First-principles data

Calculations on the reaction Rh(CH2CHCHCH2)(Cp)* → Rh(Cp)* + CH2CHCHCH2* on Rh(111) with optB88-vdW//rev-vdW-DF2 (remark: the same calculation in rev-vdW-DF2 missed its lab check; an adsorbate's ring lies on the surface, and has nearly left its metal; DFT didn't follow the whole path) yield a forward activation barrier from the adsorbed reactant of 0.53 eV.

With RPBE//rev-vdW-DF2, we obtain for the reaction Ru(Me-amd)(CO)2* → Ru(CO)2* + Me-amd* on Al/Ru-terminated RuAl(110) (Me-amd: N,N'-dimethylacetamidinate) (remark: only an estimate, as no saddle converged) a forward activation barrier from the adsorbed reactant of 0.77 eV.

Calculations on the reaction Ru(dmpd)2* → Ru(CH3C(CH)CHC(CH2)CH3)(dmpd)* + H* on Ru(0001) precovered with 5.0 O per nm² (1.59 nm² cell, dmpd: 2,4-dimethylpentadienyl) with rev-vdW-DF2 (remark: this method missed its lab check on clean surfaces' barriers) yield a forward activation barrier from the adsorbed reactant of 0.28 eV and a ΔE$_a$,app (covered − clean), with gas-phase reference states of 0.23 eV.

With optB88-vdW//rev-vdW-DF2, we obtain for the reaction Sc(CH3C(O)CHC(CH2)O)* → Sc* + CH3C(O)CHC(CH2)O* on Sc/Si-terminated ScSi(010) (axes c < a < b) (remark: the same calculation in rev-vdW-DF2 missed its lab check; the saddle has no imaginary mode on a rigid slab) a forward activation barrier from the adsorbed reactant of 1.86 eV.

With RPBE//rev-vdW-DF2, we obtain for the reaction HfCp(NH)Cl2* → HfCp(NH)Cl* + Cl* on Hf/N-terminated HfN(100) a forward activation barrier from the adsorbed reactant of 0.07 eV.

With rev-vdW-DF2, we obtain for the reaction Mo((CH3)3CN)2Cl2* → Mo((CH3)3CN)2Cl* + Cl* on Mo(110) precovered with 14.3 Al per nm² (1.75 nm² cell) (remark: this method missed its lab check on clean surfaces' barriers; an adsorbed state may be short-lived; it may split as it lands) a forward activation barrier from the adsorbed reactant of 0.06 eV.

With rev-vdW-DF2, we obtain for C2* decomposition to 2 C* over iridium (100) (remark: this method missed its lab check) a forward activation barrier from the adsorbed reactant of 1.16 eV.

With rev-vdW-DF2, we obtain for the reaction OH* → H* + O* on Si/Ti-terminated C54-TiSi2(131) (axes a < b < c) (remark: this method missed its lab check; the surface itself rearranges) a forward activation barrier from the adsorbed reactant of 0.88 eV.

Calculations on the formation of SiH$_3$* and Cl* from SiH$_3$Cl* on the Ni/Si-terminated NiSi(111) slab with PF$_3$ preadsorbed at a surface density of 2.6 nm⁻² (1.16 nm² cell) with r2SCAN+rVV10//rev-vdW-DF2 (remark: the same calculation in rev-vdW-DF2 missed its lab check on clean surfaces' barriers; an adsorbed state may be short-lived) yield a forward activation barrier from the adsorbed reactant of 0.60 eV.

With rev-vdW-DF2, we obtain for SiCl$_2$CH$_3$* dissociation into CH$_3$* and SiCl$_2$* on the Si/Ti-terminated Ti$_5$Si$_3$(0001) surface (remark: this method missed its lab check; the program warned about an electronic state) a forward activation barrier from the adsorbed reactant of 1.71 eV.

Calculations on SiH$_3$N(CH$_3$)$_2$* → N(CH$_3$)$_2$* + SiH$_3$* on Cl-precovered, Si-terminated NbSi$_2$(10$\bar{1}$2) (9.1 Cl/nm²) (1.53 nm² cell) with r2SCAN+rVV10//rev-vdW-DF2 (remark: the same calculation in rev-vdW-DF2 missed its lab check on clean surfaces' barriers; the surface itself rearranges; an adsorbed state may be short-lived; the layer has a lower arrangement that the search missed; the layer rearranges into a higher form than its reference, and a lower one may exist; the search may have missed a lower arrangement of the layer; may include a further rebuilding of the surface) yield a forward activation barrier from the adsorbed reactant of 1.34 eV.

With r2SCAN+rVV10//rev-vdW-DF2, we obtain for dissociation of adsorbed AlH$_2$Cl into AlHCl* and H* on Al-terminated ZrAl$_3$(110) (D0₂₃ structure) (remark: the same calculation in rev-vdW-DF2 missed its lab check) a forward activation barrier from the adsorbed reactant of 0.41 eV and an E$_{TS}$ − E(gas-phase reactant) of -1.99 eV.

Calculations on the reaction SiH3Cl* → SiH3* + Cl* on Ru/Si-terminated CsCl-type RuSi(110) precovered with 7.2 Cl per nm² (0.97 nm² cell) with optB88-vdW//rev-vdW-DF2 (remark: the same calculation in rev-vdW-DF2 missed its lab check on clean surfaces' barriers; the layer rearranges into a higher form than its reference, and a lower one may exist; the saddle has no imaginary mode on a rigid slab; the surface itself rearranges) yield a forward activation barrier from the adsorbed reactant of 0.87 eV.

Calculations on the reaction SiCl4* → SiCl3* + Cl* on Si-terminated IrSi(011) (axes b < a < c) precovered with 19.1 Ir per nm² (1.57 nm² cell) with rev-vdW-DF2 (remark: this method missed its lab check on clean surfaces' barriers; the surface itself rearranges) yield a forward activation barrier from the adsorbed reactant of 0.24 eV.

Calculations on the reaction CH3CH2CCHCHCHCH* → CH3CH2CCHCCHCH* + H* on Co/Si-terminated CoSi2(110) with RPBE//rev-vdW-DF2 yield a forward activation barrier from the adsorbed reactant of 0.32 eV.

With RPBE//rev-vdW-DF2, we obtain for AlCl3* → AlCl2* + Cl* on Al/Ir-terminated IrAl(110) with 2.9 preadsorbed CH2CHCH2 per nm² (A = 1.02 nm²) (remark: the saddle has no imaginary mode on a rigid slab) a forward activation barrier from the adsorbed reactant of 0.59 eV and an E$_{TS}$ − E(gas-phase reactant) of -0.41 eV.